Computed values

Tl$_2$Cu$_2$AuBr$_6$ [#2]
functional: r2SCAN+rVV10 shifted to the HSE06 gap
theoretical onset above band gap: 0.09 eV
onset of direct absorption at 10 per μm: 0.93 eV
direct absorption at 589 nm: 5.7 per μm
efficiency of an ideal solar cell 0.5 μm thick by direct absorption: 25.7 %

LiBe$_4$P$_3$ [#166]
functional: r2SCAN shifted to the HSE06 gap
theoretical onset above band gap: 1.30 eV
onset of direct absorption at 10 per μm: 2.88 eV
direct absorption at 589 nm: 0.00 per μm
efficiency of an ideal solar cell 0.5 μm thick by direct absorption: 3.5 %

Gd$_2$Cu$_2$O$_2$TeS [#99]
functional: r2SCAN shifted to the HSE06 gap
theoretical onset above band gap: 0.31 eV
onset of direct absorption at 10 per μm: 3.23 eV
direct absorption at 589 nm: 0.38 per μm
efficiency of an ideal solar cell 0.5 μm thick by direct absorption: 16.9 %

BaSbO3 [R-3]
functional: r2SCAN shifted to the HSE06 gap
theoretical onset above band gap: 1.19 eV
onset of direct absorption at 10 per μm: 2.73 eV
direct absorption at 589 nm: 0.00 per μm
efficiency of an ideal solar cell 0.5 μm thick by direct absorption: 4.1 %

RbScPo$_2$ [#166]
functional: r2SCAN shifted to the HSE06 gap+SOC
theoretical onset above band gap: 0.59 eV
onset of direct absorption at 10 per μm: 1.66 eV
direct absorption at 589 nm: 23 per μm
efficiency of an ideal solar cell 0.5 μm thick by direct absorption: 10.4 %

Cu$_2$TiSe$_3$ [#12]
functional: r2SCAN shifted to the HSE06 gap
theoretical onset above band gap: 0.18 eV
onset of direct absorption at 10 per μm: 1.32 eV
direct absorption at 589 nm: 33 per μm
efficiency of an ideal solar cell 0.5 μm thick by direct absorption: 23.8 %

Sr2CoMoO6 [C2/m, no. 12]
functional: r2SCAN+U shifted to the HSE06 gap
theoretical onset above band gap: 0.29 eV
onset of direct absorption at 10 per μm: 2.99 eV
direct absorption at 589 nm: 0.00 per μm
efficiency of an ideal solar cell 0.5 μm thick by direct absorption: 6.5 %

NaCuPaSe$_3$ [#63]
functional: r2SCAN shifted to the HSE06 gap
theoretical onset above band gap: 0.22 eV
onset of direct absorption at 10 per μm: 3.63 eV
direct absorption at 589 nm: 0.00 per μm
efficiency of an ideal solar cell 0.5 μm thick by direct absorption: 14.8 %

LaPr$_2$N$_3$ [#71]
functional: r2SCAN shifted to the HSE06 gap
remark: 4f levels left out
theoretical onset above band gap: 0.00 eV
onset of direct absorption at 10 per μm: 0.78 eV
direct absorption at 589 nm: 22 per μm
efficiency of an ideal solar cell 0.5 μm thick by direct absorption: 22.5 %

C$_{17}$H$_{11}$Br$_2$NO$_2$ [#2]
functional: r2SCAN+rVV10 shifted to the HSE06 gap
theoretical onset above band gap: 0.10 eV
onset of direct absorption at 10 per μm: 2.70 eV
direct absorption at 589 nm: 4.4 per μm
efficiency of an ideal solar cell 0.5 μm thick by direct absorption: 20.3 %

Sr$_2$PaScSb$_4$ [#10]
functional: r2SCAN shifted to the HSE06 gap+SOC
theoretical onset above band gap: 0.35 eV
onset of direct absorption at 10 per μm: 1.10 eV
direct absorption at 589 nm: 45 per μm
efficiency of an ideal solar cell 0.5 μm thick by direct absorption: 5.3 %

Ag$_2$NpO$_4$ [#12]
functional: r2SCAN shifted to the HSE06 gap
theoretical onset above band gap: 0.06 eV
onset of direct absorption at 10 per μm: 2.74 eV
direct absorption at 589 nm: 0.00 per μm
efficiency of an ideal solar cell 0.5 μm thick by direct absorption: 10.9 %